{"compound": "monoclinic V3FeAs4", "space_group": "Pm, #6", "method": "r²SCAN", "plasma frequency [eV]": 0.80, "rms Fermi velocity [×10⁵ m/s]": 1.17, "resistivity times mean free path [×10⁻¹⁶ Ω m²]": 98.1, "lowest plasma frequency [eV]": 0.72, "highest plasma frequency [eV]": 0.93, "resistivity times mean free path along best axis [×10⁻¹⁶ Ω m²]": 76.8}
{"compound": "orthorhombic BaIr2Zn5", "space_group": "Immm, #71", "method": "r²SCAN", "plasma frequency [eV]": 4.13, "rms Fermi velocity [×10⁵ m/s]": 5.54, "resistivity times mean free path [×10⁻¹⁶ Ω m²]": 18.7, "lowest plasma frequency [eV]": 3.35, "highest plasma frequency [eV]": 4.75, "resistivity times mean free path along best axis [×10⁻¹⁶ Ω m²]": 14.3}
{"compound": "YCu11Si", "space_group": "C2/m", "method": "r²SCAN", "plasma frequency [eV]": 4.82, "rms Fermi velocity [×10⁵ m/s]": 5.79, "resistivity times mean free path [×10⁻¹⁶ Ω m²]": 13.1, "lowest plasma frequency [eV]": 4.36, "highest plasma frequency [eV]": 5.17, "resistivity times mean free path along best axis [×10⁻¹⁶ Ω m²]": 11.7}
{"compound": "rhombohedral Ag6BiBr12", "space_group": "R-3, #148", "method": "r²SCAN+rVV10", "plasma frequency [eV]": 0.76, "rms Fermi velocity [×10⁵ m/s]": 0.96, "resistivity times mean free path [×10⁻¹⁶ Ω m²]": 86.1, "lowest plasma frequency [eV]": 0.23, "highest plasma frequency [eV]": 0.92, "resistivity times mean free path along best axis [×10⁻¹⁶ Ω m²]": 59.8}
{"compound": "tetragonal Hf2MoGa5", "space_group": "I4/mmm, #139", "method": "r²SCAN", "plasma frequency [eV]": 5.09, "rms Fermi velocity [×10⁵ m/s]": 6.00, "resistivity times mean free path [×10⁻¹⁶ Ω m²]": 12.4, "lowest plasma frequency [eV]": 4.14, "highest plasma frequency [eV]": 5.50, "resistivity times mean free path along best axis [×10⁻¹⁶ Ω m²]": 10.8}
{"compound": "orthorhombic LaPdAg2", "space_group": "Cmcm, #63", "method": "r²SCAN", "plasma frequency [eV]": 3.66, "rms Fermi velocity [×10⁵ m/s]": 5.35, "resistivity times mean free path [×10⁻¹⁶ Ω m²]": 20.5, "lowest plasma frequency [eV]": 2.38, "highest plasma frequency [eV]": 4.26, "resistivity times mean free path along best axis [×10⁻¹⁶ Ω m²]": 15.5}
{"compound": "SrMg2Sn2", "space_group": "P4/nmm", "method": "r²SCAN", "plasma frequency [eV]": 3.36, "rms Fermi velocity [×10⁵ m/s]": 8.50, "resistivity times mean free path [×10⁻¹⁶ Ω m²]": 42.7, "lowest plasma frequency [eV]": 0.54, "highest plasma frequency [eV]": 4.10, "resistivity times mean free path along best axis [×10⁻¹⁶ Ω m²]": 28.9}
{"compound": "Zr4Al11Ge", "space_group": "Pmmm", "method": "r²SCAN", "plasma frequency [eV]": 4.22, "rms Fermi velocity [×10⁵ m/s]": 6.27, "resistivity times mean free path [×10⁻¹⁶ Ω m²]": 19.3, "lowest plasma frequency [eV]": 3.13, "highest plasma frequency [eV]": 4.72, "resistivity times mean free path along best axis [×10⁻¹⁶ Ω m²]": 15.7}
{"compound": "orthorhombic Ba2InGa3", "space_group": "Fmmm, #69", "method": "r²SCAN", "plasma frequency [eV]": 2.65, "rms Fermi velocity [×10⁵ m/s]": 3.88, "resistivity times mean free path [×10⁻¹⁶ Ω m²]": 30.1, "lowest plasma frequency [eV]": 1.58, "highest plasma frequency [eV]": 3.09, "resistivity times mean free path along best axis [×10⁻¹⁶ Ω m²]": 22.8}
{"compound": "LuFe2B2", "space_group": "I4/mmm", "method": "r²SCAN", "plasma frequency [eV]": 4.36, "rms Fermi velocity [×10⁵ m/s]": 5.08, "resistivity times mean free path [×10⁻¹⁶ Ω m²]": 13.9, "lowest plasma frequency [eV]": 4.22, "highest plasma frequency [eV]": 4.64, "resistivity times mean free path along best axis [×10⁻¹⁶ Ω m²]": 13.7}
{"compound": "orthorhombic BaRhOF4", "space_group": "Pbcm, #57", "method": "r²SCAN", "plasma frequency [eV]": 0.57, "rms Fermi velocity [×10⁵ m/s]": 1.29, "resistivity times mean free path [×10⁻¹⁶ Ω m²]": 218, "lowest plasma frequency [eV]": 0.07, "highest plasma frequency [eV]": 0.96, "resistivity times mean free path along best axis [×10⁻¹⁶ Ω m²]": 80.9}
{"compound": "orthorhombic Ba3ZnGa4", "space_group": "Pmmn, #59", "method": "r²SCAN", "plasma frequency [eV]": 1.91, "rms Fermi velocity [×10⁵ m/s]": 3.33, "resistivity times mean free path [×10⁻¹⁶ Ω m²]": 54.0, "lowest plasma frequency [eV]": 0.98, "highest plasma frequency [eV]": 2.92, "resistivity times mean free path along best axis [×10⁻¹⁶ Ω m²]": 30.7}
{"compound": "trigonal RhPt2Ga2", "space_group": "P-3m1, #164", "method": "r²SCAN", "plasma frequency [eV]": 5.12, "rms Fermi velocity [×10⁵ m/s]": 8.85, "resistivity times mean free path [×10⁻¹⁶ Ω m²]": 19.3, "lowest plasma frequency [eV]": 4.21, "highest plasma frequency [eV]": 5.52, "resistivity times mean free path along best axis [×10⁻¹⁶ Ω m²]": 17.4}
{"compound": "orthorhombic Ca3Pd3Ga8", "space_group": "Immm, #71", "method": "r²SCAN", "plasma frequency [eV]": 3.78, "rms Fermi velocity [×10⁵ m/s]": 6.13, "resistivity times mean free path [×10⁻¹⁶ Ω m²]": 22.4, "lowest plasma frequency [eV]": 3.00, "highest plasma frequency [eV]": 4.53, "resistivity times mean free path along best axis [×10⁻¹⁶ Ω m²]": 15.0}
{"compound": "tetragonal CuSn4", "space_group": "I4/mmm, #139", "method": "r²SCAN", "plasma frequency [eV]": 8.50, "rms Fermi velocity [×10⁵ m/s]": 11.8, "resistivity times mean free path [×10⁻¹⁶ Ω m²]": 8.65, "lowest plasma frequency [eV]": 8.48, "highest plasma frequency [eV]": 8.54, "resistivity times mean free path along best axis [×10⁻¹⁶ Ω m²]": 8.49}
{"compound": "tetragonal Mg2PdCu", "space_group": "P4/mmm, #123", "method": "r²SCAN", "plasma frequency [eV]": 7.80, "rms Fermi velocity [×10⁵ m/s]": 10.3, "resistivity times mean free path [×10⁻¹⁶ Ω m²]": 8.61, "lowest plasma frequency [eV]": 7.48, "highest plasma frequency [eV]": 7.96, "resistivity times mean free path along best axis [×10⁻¹⁶ Ω m²]": 8.55}
{"compound": "trigonal Zr3Te4S2", "space_group": "P3m1, #156", "method": "r²SCAN+rVV10", "plasma frequency [eV]": 1.55, "rms Fermi velocity [×10⁵ m/s]": 4.68, "resistivity times mean free path [×10⁻¹⁶ Ω m²]": 106, "lowest plasma frequency [eV]": 0.12, "highest plasma frequency [eV]": 1.90, "resistivity times mean free path along best axis [×10⁻¹⁶ Ω m²]": 70.6}
{"compound": "monoclinic La3CoC4", "space_group": "C2/m, #12", "method": "r²SCAN", "plasma frequency [eV]": 2.03, "rms Fermi velocity [×10⁵ m/s]": 3.93, "resistivity times mean free path [×10⁻¹⁶ Ω m²]": 50.5, "lowest plasma frequency [eV]": 1.49, "highest plasma frequency [eV]": 2.66, "resistivity times mean free path along best axis [×10⁻¹⁶ Ω m²]": 30.9}
{"compound": "rhombohedral Ca3PdZn8", "space_group": "R-3m, #166", "method": "r²SCAN", "plasma frequency [eV]": 4.45, "rms Fermi velocity [×10⁵ m/s]": 5.67, "resistivity times mean free path [×10⁻¹⁶ Ω m²]": 15.6, "lowest plasma frequency [eV]": 4.05, "highest plasma frequency [eV]": 4.64, "resistivity times mean free path along best axis [×10⁻¹⁶ Ω m²]": 14.8}
{"compound": "tetragonal CaIr2Zn9", "space_group": "I41/amd, #141", "method": "r²SCAN", "plasma frequency [eV]": 3.59, "rms Fermi velocity [×10⁵ m/s]": 4.76, "resistivity times mean free path [×10⁻¹⁶ Ω m²]": 19.9, "lowest plasma frequency [eV]": 3.49, "highest plasma frequency [eV]": 3.80, "resistivity times mean free path along best axis [×10⁻¹⁶ Ω m²]": 18.3}
{"compound": "Eu2Pt4AlSi3", "space_group": "P-4m2", "method": "r²SCAN", "plasma frequency [eV]": 3.28, "rms Fermi velocity [×10⁵ m/s]": 3.13, "resistivity times mean free path [×10⁻¹⁶ Ω m²]": 15.9, "lowest plasma frequency [eV]": 2.16, "highest plasma frequency [eV]": 3.72, "resistivity times mean free path along best axis [×10⁻¹⁶ Ω m²]": 12.7}
{"compound": "tetragonal BaAg6Sn2", "space_group": "P4/mmm, #123", "method": "r²SCAN", "plasma frequency [eV]": 4.79, "rms Fermi velocity [×10⁵ m/s]": 8.38, "resistivity times mean free path [×10⁻¹⁶ Ω m²]": 18.7, "lowest plasma frequency [eV]": 4.78, "highest plasma frequency [eV]": 4.80, "resistivity times mean free path along best axis [×10⁻¹⁶ Ω m²]": 17.9}
{"compound": "monoclinic Ba8Pt3Ag2", "space_group": "C2/m, #12", "method": "r²SCAN", "plasma frequency [eV]": 1.72, "rms Fermi velocity [×10⁵ m/s]": 3.04, "resistivity times mean free path [×10⁻¹⁶ Ω m²]": 53.8, "lowest plasma frequency [eV]": 1.59, "highest plasma frequency [eV]": 1.81, "resistivity times mean free path along best axis [×10⁻¹⁶ Ω m²]": 50.2}
{"compound": "orthorhombic Y2CoC", "space_group": "Immm, #71", "method": "r²SCAN+rVV10", "plasma frequency [eV]": 2.61, "rms Fermi velocity [×10⁵ m/s]": 2.97, "resistivity times mean free path [×10⁻¹⁶ Ω m²]": 23.4, "lowest plasma frequency [eV]": 1.14, "highest plasma frequency [eV]": 3.96, "resistivity times mean free path along best axis [×10⁻¹⁶ Ω m²]": 10.7}
{"compound": "monoclinic K2Br3F6", "space_group": "C2/c, #15", "method": "r²SCAN", "plasma frequency [eV]": 2.13, "rms Fermi velocity [×10⁵ m/s]": 4.75, "resistivity times mean free path [×10⁻¹⁶ Ω m²]": 51.6, "lowest plasma frequency [eV]": 0.02, "highest plasma frequency [eV]": 3.68, "resistivity times mean free path along best axis [×10⁻¹⁶ Ω m²]": 17.2}
{"compound": "BaCoGa2", "space_group": "Cmcm", "method": "r²SCAN", "plasma frequency [eV]": 2.89, "rms Fermi velocity [×10⁵ m/s]": 3.95, "resistivity times mean free path [×10⁻¹⁶ Ω m²]": 24.9, "lowest plasma frequency [eV]": 2.00, "highest plasma frequency [eV]": 4.08, "resistivity times mean free path along best axis [×10⁻¹⁶ Ω m²]": 13.2}
{"compound": "weberite-type Ag2Te2O7", "method": "r²SCAN", "plasma frequency [eV]": 0.55, "rms Fermi velocity [×10⁵ m/s]": 1.34, "resistivity times mean free path [×10⁻¹⁶ Ω m²]": 304, "lowest plasma frequency [eV]": 0.48, "highest plasma frequency [eV]": 0.62, "resistivity times mean free path along best axis [×10⁻¹⁶ Ω m²]": 227}
{"compound": "Cr2TaO6", "space_group": "P-31m", "method": "r²SCAN+U", "plasma frequency [eV]": 1.56, "rms Fermi velocity [×10⁵ m/s]": 1.33, "resistivity times mean free path [×10⁻¹⁶ Ω m²]": 29.1, "lowest plasma frequency [eV]": 1.45, "highest plasma frequency [eV]": 1.77, "resistivity times mean free path along best axis [×10⁻¹⁶ Ω m²]": 22.5}
{"compound": "Ca4Ag3Bi8", "space_group": "P-4m2", "method": "r²SCAN+rVV10", "plasma frequency [eV]": 4.32, "rms Fermi velocity [×10⁵ m/s]": 6.12, "resistivity times mean free path [×10⁻¹⁶ Ω m²]": 18.0, "lowest plasma frequency [eV]": 2.69, "highest plasma frequency [eV]": 4.94, "resistivity times mean free path along best axis [×10⁻¹⁶ Ω m²]": 14.5}
{"compound": "orthorhombic CaNi5Ga2", "space_group": "Immm, #71", "method": "r²SCAN", "plasma frequency [eV]": 3.99, "rms Fermi velocity [×10⁵ m/s]": 4.62, "resistivity times mean free path [×10⁻¹⁶ Ω m²]": 14.9, "lowest plasma frequency [eV]": 2.87, "highest plasma frequency [eV]": 4.80, "resistivity times mean free path along best axis [×10⁻¹⁶ Ω m²]": 10.7}
{"compound": "orthorhombic Y3Ir2PtIn2Sn", "space_group": "Amm2, #38", "method": "r²SCAN", "plasma frequency [eV]": 3.52, "rms Fermi velocity [×10⁵ m/s]": 3.71, "resistivity times mean free path [×10⁻¹⁶ Ω m²]": 17.0, "lowest plasma frequency [eV]": 2.68, "highest plasma frequency [eV]": 4.59, "resistivity times mean free path along best axis [×10⁻¹⁶ Ω m²]": 11.3}
{"compound": "rhombohedral Hf2Co3Ru", "space_group": "R-3m, #166", "method": "r²SCAN", "plasma frequency [eV]": 3.76, "rms Fermi velocity [×10⁵ m/s]": 3.03, "resistivity times mean free path [×10⁻¹⁶ Ω m²]": 12.0, "lowest plasma frequency [eV]": 3.66, "highest plasma frequency [eV]": 3.95, "resistivity times mean free path along best axis [×10⁻¹⁶ Ω m²]": 10.5}